DFT results

HSE predicts that an In dangling bond (backed by two As and one O) with Si in place of the In near the interface of HfO2 on In-terminated InAs(001) (0.2 Å into the InAs from interface 1, the upper cation-terminated (001) face of InAs against HfO2) (remark: one site in one model; one charge is only metastable; a nearby site is lower; a lower state of another sort isn't counted; its depth differs with its charge; this method missed its lab check) has a transition level above valence band of InAs (+2/+1) of -0.69 eV.